First-principles data

| Formula | Space group | System | Method | Remark | Result | expt. |
|---|---|---|---|---|---|---|
| AcAl4 | I4/mmm | elements: metals | DFT (PBEsol) | - | lowest antisite pair formation energy 3.07 eV | - |
| Cs₂AcF₅ | Pnma, No. 62 | - | DFT (r2SCAN) | - | r2SCAN high-frequency relative permittivity 2.27 | - |
| Zr3Re2OsSi2B | Amm2 | - | DFT (r2SCAN) | - | elastic shear modulus 143 GPa; modulus of elasticity 355 GPa | - |
| Zr₅H₆S₄ | I4/mmm, No. 139 | - | DFT (r2SCAN) | - | total magnetic moment per atom 0.0 μB per atom | - |
| CaBiZnO₂(AsO₄) | Pnma, No. 62 | (101) face | DFT (r2SCAN) | - | ionization potential 5.9 eV | - |
| GaN | - | - | hybrid DFT (HSE06) | - | calculated band-gap energy 3.2 eV | band gap = 3.4 eV (wurtzite, at Γ) |
| Zr3Te2 | I4/mmm | - | rev-vdW-DF2 | - | total magnetic moment per atom 0.0 μB per atom | - |
| PtTlBi | F4̄3m, No. 216 | (110) face | r2SCAN+rVV10 | - | E_vac − E_F 4.2 eV | - |
| CuInI2 | I-42d | (211) surface | r2SCAN+rVV10 | - | E_surf 0.2 J m-2 | - |
| Cu3Ti3O8 | P4332 | (100) surface | DFT (r2SCAN) | - | E_vac − E_F 4.9 eV | - |
| Rb₂MgMn₂ZnAs₄ | C222, No. 21 | - | DFT (r2SCAN) | - | elastic shear modulus 18 GPa; modulus of elasticity 43 GPa | - |
| Tm2GaSiSe4 | P-3m1 | - | hybrid DFT (HSE06) | 4f levels left out | calculated band-gap energy 1.3 eV | - |
| K₆MnSb₅S₁₂ | C2, No. 5 | - | r2SCAN+rVV10 | the magnetic order is undecided | total magnetic moment per atom 0.2 μB per atom | - |
| HgSnAs₂ | I4̄2d, No. 122 | - | r2SCAN+rVV10 | - | density 6.93 g/cm³; energy relative to competing phases 18 meV atom⁻¹; crystal binding energy relative to isolated atoms 2.62 eV/atom; DOS at the Fermi level 0.01 per eV per atom | - |
| La3Ni4 | R-3 | (02-21) surface, no spin | DFT (r2SCAN) | - | E_vac − E_F 2.4 eV | - |
| Ho₂ScOsB₈ | Pmc2₁, No. 26 | (011) face | DFT (r2SCAN) | - | E_surf 2.6 J m-2 | - |